mBEEF predicts that ScAs (space group Pm-3m) (on the lattice of ScSb) has an electronic density of states near the Fermi level (within about 0.2 eV) of 0.567 states/eV per atom.
DFT-PBEsol predicts that intermetallic CoAg$_{2}$ (space group I4/mmm, no. 139) has an electronic density of states near the Fermi level (within about 0.2 eV) of 1.063 states/eV per atom, an avg. Fermi velocity v$_{F}$ of 2.928 10⁵ m/s, a spin polarisation of the electronic states near the Fermi level of -74.61 % and a largest local spin magnetic moment μ$_{spin}$ of 1.742 μ_B.
DFT-r2SCAN predicts that intermetallic FeIr$_{2}$Ga (space group Fm$\bar{3}$m, no. 225) (at 6 gigapascals) has an electronic density of states near the Fermi level (within about 0.2 eV) of 0.577 states/eV per atom, an avg. Fermi velocity v$_{F}$ of 2.662 10⁵ m/s, a spin polarisation of the electronic states near the Fermi level of -70.24 %, a C12 of 251.9 GPa, a C44 of 140.9 GPa and a largest local spin magnetic moment μ$_{spin}$ of 3.347 μ_B.
v2-sregTM gives Ti$_{3}$HfCN$_{3}$ (space group P4/mmm, no. 123) an electronic density of states near the Fermi level (within about 0.2 eV) of 0.384 states/eV per atom.
DFT-r2SCAN predicts that SnCdTeSe (space group P4/mmm, no. 123) (at 1 gigapascals) has an electronic density of states near the Fermi level (within about 0.2 eV) of 0.156 states/eV per atom and an avg. Fermi velocity v$_{F}$ of 7.898 10⁵ m/s.
DFT-r2SCAN gives intermetallic V$_{3}$Mo$_{4}$ (space group I4/mmm, no. 139) ((110) biaxial strain, ε$_{∥}$ = +1.5%, ε$_{⊥}$ = 0) an electronic density of states near the Fermi level (within about 0.2 eV) of 0.625 states/eV per atom, a strain energy of 10.42 meV atom⁻¹ and a mean in-plane normal stress in the tension-positive convention of 7.462 GPa.
DFT-r2SCAN predicts that intermetallic CrRh$_{4}$NiAl$_{2}$ (space group P4/mmm, no. 123) has an electronic density of states near the Fermi level (within about 0.2 eV) of 0.864 states/eV per atom, a spin polarisation of the electronic states near the Fermi level of -5.99 % and a largest local spin magnetic moment μ$_{spin}$ of 2.842 μ_B.
DFT-r2SCAN predicts that intermetallic Ti$_{3}$MoAl$_{2}$ (space group P$\bar{3}$m1, no. 164) (-1.5% [0001] uniaxial strain) (remark: doubtful: the average over energy may be far from the value at the Fermi level itself, and can even change the other way) has an electronic density of states near the Fermi level (within about 0.2 eV) of 0.394 states/eV per atom.
DFT-r2SCAN predicts that intermetallic Ir$_{4}$Co (space group R$\bar{3}$m, no. 166) has an electronic density of states near the Fermi level (within about 0.2 eV) of 0.939 states/eV per atom, a spin polarisation of the electronic states near the Fermi level of -15.13 % and a largest local spin magnetic moment μ$_{spin}$ of 1.944 μ_B.
GFN1-xTB (tight binding) predicts that a sheet of Nb2MoS6 has an electronic density of states near the Fermi level (within about 0.2 eV) of 1.315 states/eV per atom.
DFT-PBEsol predicts that tin antimonide (SnSb$_{3}$) (space group R$\bar{3}$m, no. 166) (+2% [11$\bar{2}$0] uniaxial strain) has an electronic density of states near the Fermi level (within about 0.2 eV) of 0.385 states/eV per atom, a strain energy of 1.870 meV atom⁻¹ and a uniaxial stress σ (positive in tension) of 1.014 GPa.
OFR2 gives intermetallic Mo$_{3}$Cr$_{2}$ (space group P4/mmm, no. 123) (-1.2% [001] uniaxial strain) an electronic density of states near the Fermi level (within about 0.2 eV) of 0.593 states/eV per atom, a strain energy of 2.537 meV atom⁻¹ and a uniaxial stress σ (positive in tension) of -4.943 GPa.
HSE12s predicts that CaAuAs (space group P-6m2) has an electronic density of states near the Fermi level (within about 0.2 eV) of 0.187 states/eV per atom and an avg. Fermi velocity v$_{F}$ of 5.623 10⁵ m/s.
DFT-PBEsol predicts that cobalt titanium sulfide (CoTi$_{2}$S$_{4}$) (space group C2/m, no. 12) (at 2 gigapascals) has an electronic density of states near the Fermi level (within about 0.2 eV) of 0.562 states/eV per atom.
rev-vdW-DF2 predicts that intermetallic TaPd$_{2}$Au (space group R$\bar{3}$m, no. 166) has an electronic density of states near the Fermi level (within about 0.2 eV) of 0.673 states/eV per atom and an avg. Fermi velocity v$_{F}$ of 5.458 10⁵ m/s.
MS-PBEl predicts that intermetallic LaCuAl (space group P$\bar{6}$m2, no. 187) (in the LaPdAl lattice) has an electronic density of states near the Fermi level (within about 0.2 eV) of 1.183 states/eV per atom and an avg. Fermi velocity v$_{F}$ of 2.896 10⁵ m/s.
BEEF-vdW gives titanium niobium tin arsenide (TiNbSn$_{2}$As$_{2}$) (space group P4mm, no. 99) (+1.5% isotropic strain within the (001) plane) an electronic density of states near the Fermi level (within about 0.2 eV) of 0.419 states/eV per atom, a strain energy of 5.933 meV atom⁻¹ and a mean in-plane normal stress in the tension-positive convention of 3.090 GPa.
OFR2 gives intermetallic HfWMn$_{4}$ (space group F$\bar{4}$3m, no. 216) (remark: doubtful: the average over energy may be far from the value at the Fermi level itself, and can even change the other way) an electronic density of states near the Fermi level (within about 0.2 eV) of 1.556 states/eV per atom.
BLYP gives Zr2AuNiCu2In2 (space group P-4m2) an electronic density of states near the Fermi level (within about 0.2 eV) of 0.241 states/eV per atom.
DFT-PBEsol predicts that silver copper indium sulfide (Ag$_{2}$CuInS$_{4}$) (space group I$\bar{4}$2m, no. 121) ((001) biaxial strain, ε$_{∥}$ = +1.6%, ε$_{⊥}$ = 0) (remark: doubtful: the average over energy may be far from the value at the Fermi level itself, and can even change the other way) has an electronic density of states near the Fermi level (within about 0.2 eV) of 0.694 states/eV per atom.
AM05 gives intermetallic La$_{2}$Ag$_{3}$Ni (space group Pmm2, no. 25) an electronic density of states near the Fermi level (within about 0.2 eV) of 0.792 states/eV per atom.
DFT-HSE06 predicts that CaSn2Bi2 (space group R-3m) (-1% biaxial strain in the (10-10) plane) has an electronic density of states near the Fermi level (within about 0.2 eV) of 0.058 states/eV per atom, a strain energy of 1.345 meV atom⁻¹ and a mean in-plane normal stress in the tension-positive convention of -0.681 GPa.
DFT (LDA) predicts that intermetallic TaSn$_{2}$ (space group P6$_{4}$22, no. 181) has an electronic density of states near the Fermi level (within about 0.2 eV) of 0.509 states/eV per atom.
DFT-PBEsol predicts that NbNi3 (space group Pmmn) has an electronic density of states near the Fermi level (within about 0.2 eV) of 0.650 states/eV per atom.